formula	symmetry	case	functional	remark	highest optical phonon frequency at Γ [cm-1]
trigonal Mo$_2$WO$_8$	P$\bar{3}$m1, No. 164	+3% equibiaxial strain in (0001)	rVV10	without LO-TO splitting	905